With HISS, we obtain for the (110) surface of CaPd2Sb (space group Pnma, no. 62) (7.8 Å thin film) (remark: doubtful: it includes the strain energy of another functional's geometry) a surface energy σ of 0.99 J m⁻².

With r2SCAN+SOC, we obtain for Zr on the W site (site 2 of 2) in W2Mo7Pt3 (space group Pm, no. 6) (substituted fraction x = 1/4) (remark: doubtful: it includes the strain energy of another functional's geometry) a substitution energy of -0.62 eV.